DFT-HSE06 run on CsTh2I5 (P-1) finished: calculated band-gap energy = 0.64 eV
DFT-r2SCAN run on CaAg4W3O12 (P2/c) finished: average volume per atom = 13.2 Å³/atom
r²SCAN+rVV10 run on Br4 Cs1 Tb1 (P-1, No. 2) finished: average volume per atom = 34.6 Å³/atom
DFT-r2SCAN run on Au1 Ta3 (R-3m, No. 166) finished: density ρ = 17.40 g/cc, energy above the convex hull of competing phases = 150 meV per atom, atomisation energy per atom = 6.79 eV/atom, DOS(EF) = 0.74 per eV per atom
DFT-r2SCAN run on Cu5 Gd1 In1 (R-3m, No. 166) finished: ΔEf = -0.23 eV/atom
DFT-r2SCAN run on Ge1 Ni1 Sc1 (Pnma, No. 62), (101) surface plane finished: adsorption energy of intact CH4 (r²SCAN) = -0.24 eV
DFT-r2SCAN run on Gd2 Mn2 O7 (P21, No. 4) finished: shear modulus of elasticity = 93 GPa, Young's modulus of elasticity = 239 GPa
RPA, on RPBE's structures run on Pt3CuAg2 (R-3m), (0001) surface finished: OH adsorption energy (RPA) = 0.73 eV, ΔE_O* (RPA) = 1.19 eV, adsorption energy difference (O minus OH) in the random phase approximation = 0.46 eV
DFT-r2SCAN run on Cs2Li3WAs3Se (P21/c) finished: ΔEf = -0.80 eV/atom
DFT-r2SCAN run on B-Nb2O5 finished: density ρ = 5.22 g/cc, energy above the convex hull of competing phases = -75 meV per atom, atomisation energy per atom = 6.76 eV/atom; vs measured: density = 5.29 g/cm³ (B, X-ray); Nb2O5 (phase not stated): cohesive energy = 6.85 eV per atom (atomization enthalpy at 298 K, from measured heats, thermochemical cycle)
DFT-r2SCAN run on C5 Hf6 O1 (C2/m, No. 12), (131) surface plane (remark: on (131), nearest to C and Hf) finished: CH4 dissociated-state energy with the fragments next to each other (r2SCAN meta-GGA) = 0.45 eV
r²SCAN+rVV10 run on ZnInGa2AsS4 (P1) finished: energy above the convex hull of competing phases = 31 meV per atom
DFT-r2SCAN run on LiLuTe2 (P-3m1) finished: density ρ = 6.54 g/cc, energy above the convex hull of competing phases = -39 meV per atom, atomisation energy per atom = 4.07 eV/atom
DFT-r2SCAN run on NbPd3 (P63/mmc), (30-31) surface finished: surface energy γ = 1.99 J m⁻²
the study of adsorption in HSE06 (starting from r²SCAN's structures) run on Mo1 N4 Zn3 (P-43m, No. 215), (100) surface plane, slab: large finished: HSE06 adsorption energy of H = -0.61 eV
DFT-r2SCAN run on Al9 Cu3 Pd4 (P-3m1, No. 164) finished: ΔEf = -0.57 eV/atom
DFT-HSE06 run on Ag4 Li1 S10 Tl5 (I-4, No. 82) finished: calculated band gap with SOC = 0.73 eV
r²SCAN+U run on Hf1 Li4 O6 Ti1 (C2, No. 5) finished: net spin moment = 0.00 μB/atom
DFT-r2SCAN run on ScV4C4 (I4/m) finished: density ρ = 5.20 g/cc, atomisation energy per atom = 6.57 eV/atom, DOS(EF) = 0.327 per eV per atom
r²SCAN+U run on Li2CoSiO4 (Pmn21) finished: shear modulus of elasticity = 50 GPa, Young's modulus of elasticity = 128 GPa
DFT-r2SCAN run on Sc2V3Si4 (Pnma) finished: ΔEf = -0.77 eV/atom
DFT-r2SCAN run on Ba2 Bi1 O6 Zn1 (Fm-3m, No. 225) finished: average volume per atom = 14.4 Å³/atom
r²SCAN+rVV10 run on N1 Na1 O3 (Pnma, No. 62) finished: net spin moment = 0.00 μB/atom
DFT-r2SCAN run on Bi1 Na2 O6 Sb1 (P21/c, No. 14), (100) surface plane finished: surface energy γ = 1.17 J m⁻²